NaCl-type ScS, scandium-site nickel, substitution level 1/16 by PBEsol+DMFT → maximum dynamically screened moment of a d shell in the paramagnetic state 0.022 μB, largest equal-time local magnetic moment of any d shell 0.930 μB
PdSbF6 in Fm-3m, neutral antimony vacancy, 32-atom supercell by PBEsol+DMFT → maximum dynamically screened moment of a d shell in the paramagnetic state 1.909 μB, largest equal-time local magnetic moment of any d shell 1.933 μB
HfCr3Zn2N2 in Cm by PBEsol+DMFT → maximum dynamically screened moment of a d shell in the paramagnetic state 2.825 μB, largest equal-time local magnetic moment of any d shell 3.252 μB
Ta2NiAl3 in R-3m by PBEsol+DMFT → maximum dynamically screened moment of a d shell in the paramagnetic state 0.057 μB, largest equal-time local magnetic moment of any d shell 0.991 μB
chalcopyrite ZnGeAs2, zinc-site nickel, x_Ni = 25% by PBEsol+DMFT (remark: doubtful: the cells may be in different spin or electronic states, so their differences needn't come from the stated change) → maximum dynamically screened moment of a d shell in the paramagnetic state 0.033 μB, largest equal-time local magnetic moment of any d shell 0.669 μB
CrPt5P in P4/mmm by PBEsol+DMFT → maximum dynamically screened moment of a d shell in the paramagnetic state 3.755 μB, largest equal-time local magnetic moment of any d shell 3.946 μB
MnPt14Pd in P4/mmm by PBEsol+DMFT → maximum dynamically screened moment of a d shell in the paramagnetic state 3.619 μB, largest equal-time local magnetic moment of any d shell 3.740 μB
TiCuSb in I4/mmm, (001) slab, 20.1 Å thick by PBEsol+DMFT → maximum dynamically screened moment of a d shell in the paramagnetic state 0.436 μB, largest equal-time local magnetic moment of any d shell 1.715 μB, mass enhancement m*/m 1.298
VNbMo2O10 in P4mm, neutral H interstitial, 28-atom cell by PBEsol+DMFT → maximum dynamically screened moment of a d shell in the paramagnetic state 0.788 μB, largest equal-time local magnetic moment of any d shell 1.602 μB
CoAl2S4 in I4_1/amd, aluminum-site mercury, substitution level 1/8 by PBEsol+DMFT (remark: not the ground state) → maximum dynamically screened moment of a d shell in the paramagnetic state 2.817 μB, largest equal-time local magnetic moment of any d shell 2.873 μB
Pd4TeSe3I8 in Cm by PBEsol+DMFT → maximum dynamically screened moment of a d shell in the paramagnetic state 0.027 μB, largest equal-time local magnetic moment of any d shell 0.793 μB, mass enhancement m*/m 1.021
CrWN2 in Cm, Mo substituting for W, 1 in 8 by PBEsol+DMFT → maximum dynamically screened moment of a d shell in the paramagnetic state 2.391 μB, largest equal-time local magnetic moment of any d shell 2.817 μB
RhCo3Pt in R3m by PBEsol+DMFT → maximum dynamically screened moment of a d shell in the paramagnetic state 1.105 μB, largest equal-time local magnetic moment of any d shell 1.729 μB, mass enhancement m*/m 2.437
Ba3MnN3 in P6_3/m, (0001) slab, 10.9 Å thick by PBEsol+DMFT → maximum dynamically screened moment of a d shell in the paramagnetic state 1.855 μB, largest equal-time local magnetic moment of any d shell 2.343 μB
Cu4CoSn2S7 in C2 by PBEsol+DMFT (remark: not the ground state) → maximum dynamically screened moment of a d shell in the paramagnetic state 2.777 μB, largest equal-time local magnetic moment of any d shell 2.836 μB
Mo2CrPdN in P4/mmm by PBEsol+DMFT → maximum dynamically screened moment of a d shell in the paramagnetic state 1.578 μB, largest equal-time local magnetic moment of any d shell 2.585 μB, mass enhancement m*/m 2.025
Sc3FeGa3Sn2 in P-62m by PBEsol+DMFT → maximum dynamically screened moment of a d shell in the paramagnetic state 0.278 μB, largest equal-time local magnetic moment of any d shell 1.746 μB
NiTeO2 in R-3m by PBEsol+DMFT → maximum dynamically screened moment of a d shell in the paramagnetic state 1.850 μB, largest equal-time local magnetic moment of any d shell 1.893 μB
MnPdNi4 in F-43m, neutral palladium vacancy, 24-atom supercell by PBEsol+DMFT → maximum dynamically screened moment of a d shell in the paramagnetic state 3.879 μB, largest equal-time local magnetic moment of any d shell 3.982 μB
NbSi7C8 in P-4m2, Ge substituting for Si (site 3 of 3), 1 in 14 by PBEsol+DMFT → maximum dynamically screened moment of a d shell in the paramagnetic state 0.351 μB, largest equal-time local magnetic moment of any d shell 1.636 μB
TaRuAu in I4mm, (110) slab, 4.7 Å thick by PBEsol+DMFT → maximum dynamically screened moment of a d shell in the paramagnetic state 0.121 μB, largest equal-time local magnetic moment of any d shell 1.520 μB, mass enhancement m*/m 1.078
MoVS3Te in P3m1, molybdenum-site chromium (3-fold site), substitution level 1/6 by PBEsol+DMFT → maximum dynamically screened moment of a d shell in the paramagnetic state 0.720 μB, largest equal-time local magnetic moment of any d shell 2.059 μB
Rh3NiAl2 in P4/mmm by PBEsol+DMFT → maximum dynamically screened moment of a d shell in the paramagnetic state 0.670 μB, largest equal-time local magnetic moment of any d shell 1.167 μB, mass enhancement m*/m 1.958
ZrIrCo4 in F-43m, neutral iridium vacancy, 24-atom supercell by PBEsol+DMFT → maximum dynamically screened moment of a d shell in the paramagnetic state 0.691 μB, largest equal-time local magnetic moment of any d shell 1.566 μB
TiTaSi in P4/nmm by PBEsol+DMFT → maximum dynamically screened moment of a d shell in the paramagnetic state 0.215 μB, largest equal-time local magnetic moment of any d shell 1.648 μB, mass enhancement m*/m 1.183
D019 Fe3Sn in P63/mmc, Zn substituting for Fe, 1 in 18 by PBEsol+DMFT → maximum dynamically screened moment of a d shell in the paramagnetic state 1.930 μB, largest equal-time local magnetic moment of any d shell 2.405 μB
HfZr2NbN4 in R-3m by PBEsol+DMFT → maximum dynamically screened moment of a d shell in the paramagnetic state 0.104 μB, largest equal-time local magnetic moment of any d shell 1.605 μB
CaRuAsF in P4/nmm, (100) surface, 4.0 Å film by PBEsol+DMFT → maximum dynamically screened moment of a d shell in the paramagnetic state 0.186 μB, largest equal-time local magnetic moment of any d shell 1.465 μB
Ca2CoCuN2 in Pmmm by PBEsol+DMFT → maximum dynamically screened moment of a d shell in the paramagnetic state 1.647 μB, largest equal-time local magnetic moment of any d shell 1.913 μB
ZrTi2VN4 in F222, neutral Ti-on-V antisite, 32-atom cell by PBEsol+DMFT → maximum dynamically screened moment of a d shell in the paramagnetic state 1.461 μB, largest equal-time local magnetic moment of any d shell 2.199 μB
LiVTiSe4 in Cm by PBEsol+DMFT → maximum dynamically screened moment of a d shell in the paramagnetic state 1.630 μB, largest equal-time local magnetic moment of any d shell 2.286 μB, mass enhancement m*/m 2.843
MnRhTe in F-43m, (110) slab, 8.6 Å thick by PBEsol+DMFT → maximum dynamically screened moment of a d shell in the paramagnetic state 3.976 μB, largest equal-time local magnetic moment of any d shell 4.059 μB